First-principles data

* Ba₂SrBN₃ in P4/mmm: DFT-r2SCAN bulk modulus 65 GPa
* K₃Ge(OH)S₃·H₂O in P1̄: DFT-r2SCAN bulk modulus 19 GPa
* magnesium iridium fluoride (MgIrF₆) in P312: DFT-r2SCAN mean spins with what they induce (Ir) 1 μB
* ScRuPtSn intermetallic in I4̄m2: DFT-r2SCAN volume 16.8 Å³ per atom
* potassium manganese oxide (K₂Mn₃O₇) in P1̄: r2SCAN+U electrons per atom (filled shells, K 3p) 5.9, band centre from the valence band top (filled shells, K 3p) -12.28 eV, electrons per atom (filled shells, Mn 3d) 4.8, band centre from the valence band top (filled shells, Mn 3d) -4.03 eV, electrons per atom (filled shells, O 2p) 4.9, band centre from the valence band top (filled shells, O 2p) -2.93 eV
* Ti₂FePd₉ intermetallic in P4/mmm: DFT-r2SCAN field gradient Vzz (Ti) 0.03 ×10²¹ V/m², field gradient Vzz (Fe) -0.17 ×10²¹ V/m², field gradient's asymmetry (Fe) 0.38
* Ag₄InBi intermetallic in F4̄3m: DFT-r2SCAN (remark: metallic, and in good metals electrons carry most of the heat) bulk over shear modulus 3.87, longitudinal sound speed 3.21 km/s, transverse sound speed 1.41 km/s, mean sound speed 1.59 km/s, Debye temperature 172 K, minimum lattice thermal conductivity 0.44 W/(m K)
* NiRhZnAl in F-43m: DFT-r2SCAN (remark: metallic, and in good metals electrons carry most of the heat) bulk over shear modulus 4.39, longitudinal sound speed 5.41 km/s, transverse sound speed 2.26 km/s, mean sound speed 2.56 km/s, Debye temperature 328 K, minimum lattice thermal conductivity 1.0 W/(m K)